Computed values

amorphous Ga-Zn oxide (Ga:Zn = 1:5), O atom (neighbours Zn at 1.95 Å (which has 4 O), Zn at 1.96 Å (4 O), Zn at 2.01 Å (4 O), Zn at 2.07 Å (4 O)), defect-free, quenched sample 6
functional: HSE06 ΔSCF on r2SCAN geometries
remark: not checked against measurements; a learned potential made the glass
core-level O 1s binding-energy shift (relative to its element's mean in the defect-free film): -0.09 eV

pristine Mo(110), O atom (in C5H13O2Si; bonded to C and Si, and to 2 Mo of the surface) of reacted Si(nPr)(OMe)3 (split into C5H13O2Si (on Mo) and CH3O (on Mo)), 0.65 nm⁻² coverage
functional: PBEsol ΔSCF on r2SCAN+rVV10 geometries
remark: not checked against measurements; other products may be lower
core-level O 1s binding-energy shift (relative to O bonded to C and Si in gaseous Si(nPr)(OMe)3, after adding the adsorbate-free surface's work function): -0.21 eV

N-incorporated SiO$_2$ on the polar surfaces of 4H-SiC, O atom (bonded to 3 Si at 1.72 to 1.83 Å; 4.4 Å from the defect's centre; 3.5 Å into the amorphous SiO2 from the interface at the C face (000-1) of 4H-SiC) at an O vacancy (charge +2; 4.3 Å into the amorphous SiO2 from the interface at the C face (000-1) of 4H-SiC) in a stack
functional: r2SCAN ΔSCF on HSE06 geometries
remark: atoms' shifts narrowly missed their lab check; one small model of the interface; atoms move off their sites
core-level O 1s binding-energy shift (relative to the same atom without the defect): 3.37 eV

amorphous In-Ga-Zn-O (In:Ga:Zn = 5:1:6), O atom (neighbours Zn at 1.91 Å (which has 5 O), Zn at 1.93 Å (5 O), Zn at 1.95 Å (5 O), Ga at 2.08 Å (5 O); 3.65 Å from the defect) at an O vacancy holding one H (charge +1; as H on metal; the missing O was bonded to 2 In and 2 Zn; nearest metals Zn at 2.0 Å, In at 2.1 Å, In at 2.1 Å, Ga at 3.7 Å and Ga at 3.7 Å)
functional: HSE06 ΔSCF on r2SCAN geometries
remark: not checked against measurements; a learned potential made the glass; includes a lasting rearrangement of the glass; without the cell's charged background, about 0.2 eV higher per unit of positive charge
core-level O 1s binding-energy shift (relative to its element's mean in the defect-free film): -0.42 eV

AlN(10-10) fully covered with Al-NH$_2$ and N-H groups (one NH$_2$ per top Al, one H per top N), O atom (in C2H3O2, which has no bond to the surface; bonded to C; accepting 3 H bonds from N; one of 2 alike) of reacted acetic acid (split into C2H3O2 (with no bond to the surface) and H (on N)), 1.08 nm⁻² coverage
functional: PBEsol ΔSCF on r2SCAN+rVV10 geometries
remark: not checked against measurements; other products may be lower
core-level O 1s binding-energy shift (relative to O bonded to C in gaseous AcOH): -3.28 eV

amorphous In-Ga-Zn-O (In:Ga:Zn = 2:1:1), O atom (neighbours Ga at 1.88 Å (which has 3 O), In at 2.10 Å (5 O), In at 2.15 Å (5 O); 3.01 Å from the defect) at an O vacancy with one H 2.3 Å away (charge -1; as H on metal; the missing O was bonded to 1 In and 2 Ga; the metals nearest to the vacant site are Ga at 1.7 Å, In at 1.7 Å, Ga at 2.2 Å, Zn at 3.2 Å and In at 3.2 Å)
functional: LAK ΔSCF on r2SCAN geometries
remark: not checked against measurements; a learned potential made the glass; it may ionize in a larger cell; metals trap two of the electrons, and in HSE06 such forms are almost never as stable as charge +1; without the cell's charged background, about 0.2 eV higher per unit of positive charge
core-level O 1s binding-energy shift (relative to its element's mean in the defect-free film): -0.26 eV

amorphous HfO$_2$ on an amorphous In$_3$GaZn$_2$O$_8$ substrate, O atom (bonded to 1 H at 1.01 Å, 2 Hf at 2.27 to 2.33 Å and 1 In at 2.36 Å; bonded to the added H; 0.5 Å into the amorphous HfO2 from the interface) at an O vacancy with added 2 H (charge +4; at the interface) in a stack
functional: HSE06 ΔSCF
remark: atoms' shifts narrowly missed their lab check; one small model of the interface; includes a wider rearrangement of the stack; the passivant doesn't stay bonded at the defect
core-level O 1s binding-energy shift (relative to the same atom without the defect): 2.03 eV

amorphous HfO$_2$ on an amorphous In$_2$O$_3$ substrate, O atom (bonded to 4 Hf at 2.05 to 2.64 Å; 3.0 Å from the defect's centre; 5.6 Å into the amorphous HfO2 from the other interface) at an O vacancy with added F (charge +1; 5.5 Å into the amorphous HfO2 from the interface) in a stack
functional: HSE06 ΔSCF
remark: atoms' shifts narrowly missed their lab check; one small model of the interface
core-level O 1s binding-energy shift (relative to the same atom without the defect): 0.23 eV

pristine Ta(110), O atom (in CO; bonded to C, and to 2 Ta of the surface) of the adsorbed product of the step Mo(CO)6 → Mo(CO)5* + CO*, 0.81 nm⁻² coverage
functional: PBEsol ΔSCF on r2SCAN+rVV10 geometries
remark: not checked against measurements; the product may have lower forms
core-level O 1s binding-energy shift (relative to O bonded to C in gaseous hexacarbonylmolybdenum, after adding the adsorbate-free surface's work function): -3.06 eV

amorphous indium zinc oxide with an atomic In:Zn ratio of 2:1, O atom (neighbours Zn at 1.98 Å (which has 4 O), Zn at 2.00 Å (4 O), Zn at 2.16 Å (4 O), In at 2.20 Å (5 O); 1.61 Å from the defect) at an O vacancy (charge +2; the missing O was bonded to 1 In and 3 Zn; nearest metals Zn at 1.8 Å, Zn at 2.0 Å, In at 2.7 Å, Zn at 2.7 Å and In at 3.3 Å)
functional: r2SCAN ΔSCF
remark: not checked against measurements; a learned potential made the glass; without the cell's charged background, about 0.2 eV higher per unit of positive charge
core-level O 1s binding-energy shift (relative to its element's mean in the defect-free film): 0.74 eV

amorphous In-Ga-Zn-O (In:Ga:Zn = 1:3:2), O atom (of a hydroxyl; neighbours Ga at 1.98 Å (which has 3 O), Ga at 2.14 Å (5 O), In at 2.26 Å (5 O); H at 0.973 Å; 0.97 Å from the defect) at interstitial H (charge -1; as a hydroxyl; nearest metals Ga at 2.4 Å, Ga at 2.7 Å, Ga at 2.7 Å, Zn at 2.7 Å and Zn at 2.7 Å)
functional: r2SCAN ΔSCF
remark: a learned potential made the glass; metals trap two of the electrons, and in HSE06 such forms are almost never as stable as charge +1; includes a lasting rearrangement of the glass; without the cell's charged background, about 0.2 eV higher per unit of positive charge
core-level O 1s binding-energy shift (relative to its element's mean in the defect-free film): 1.54 eV

α-cristobalite SiO2(101) with 4.9 single silanols per nm², O atom (in C3H9O4Si; bonded to O and Si; accepting an H bond from O) of the adsorbed product of the step O-SiHMe(OEt)* + O3 → O-SiMe(OEt)(OOOH)* (earlier: SiHMe(OEt)2 binds at O-H and loses OEt as EtOH), coverage 0.61 per nm²
functional: HSE06 ΔSCF on r2SCAN+rVV10 geometries
remark: not checked against measurements; the product may have lower forms; less sure, as electrons probably drifted into a level that the hole pulls down
core-level O 1s binding-energy shift (relative to O bonded to O in gaseous O3): -2.84 eV

amorphous InGaZnO4 of low density (4.75 g/cm³), O atom (of a hydroxyl; neighbours Ga at 1.88 Å (which has 4 O), In at 2.14 Å (4 O); H at 0.967 Å; 0.97 Å from the defect) at two interstitial H from a split H2 (charge 0; as one H on metal and a hydroxyl; the metals nearest to either H are Zn at 1.9 Å, In at 1.9 Å, Ga at 2.4 Å, In at 2.5 Å and Zn at 3.2 Å)
functional: LAK ΔSCF on r2SCAN geometries
remark: a learned potential made the glass
core-level O 1s binding-energy shift (relative to its element's mean in the defect-free film): 2.90 eV

amorphous SiO$_2$ on an amorphous InGaZnO$_4$ substrate, O atom (bonded to 2 Zn at 1.93 to 2.03 Å, 1 Ga at 1.95 Å and 1 In at 2.04 Å; 2.6 Å from the defect's centre; 3.4 Å into the amorphous InGaZnO4 from the interface) at an O vacancy with added Cl (charge +1; 3.3 Å into the amorphous InGaZnO4 from the interface) in a stack
functional: HSE06 ΔSCF
remark: atoms' shifts narrowly missed their lab check; one small model of the interface; includes a wider rearrangement of the stack
core-level O 1s binding-energy shift (relative to the mean line inside the amorphous InGaZnO4 without the defect): 1.05 eV

pristine Ru(0001), O atom (bonded to C and Ti, and to Ru of the surface; one of 3 alike) of intact adsorbed Ti(OiPr)4, 0.63 nm⁻² coverage
functional: RPBE ΔSCF on r2SCAN+rVV10 geometries
remark: not checked against measurements
core-level O 1s binding-energy shift (relative to O bonded to C and Ti in gaseous Ti(OiPr)4, after adding the adsorbate-free surface's work function): 0.27 eV

bare TiN(100), O atom (in C6H5CoO; bonded to C, and to Ti of the surface) of the adsorbed product of the step CoCp(CO)2 → Co(C5H5)(CO)* + CO*, coverage 0.86 per nm²
functional: r2SCAN ΔSCF on r2SCAN+rVV10 geometries
remark: not checked against measurements; the product may have lower forms
core-level O 1s binding-energy shift (relative to O bonded to C in gaseous CoCp(CO)2, after adding the adsorbate-free surface's work function): -4.10 eV
initial-state part of the O 1s shift (relative to O bonded to C in gaseous CoCp(CO)2, after adding the adsorbate-free surface's work function): -1.63 eV
final-state (screening) part of the O 1s shift (relative to O bonded to C in gaseous CoCp(CO)2, after adding the adsorbate-free surface's work function): -2.47 eV